Within r2SCAN+rVV10, rock-salt thallium(I) bromide (Fm-3m) is found to have a Tl s character of the valence band edge of 35 %.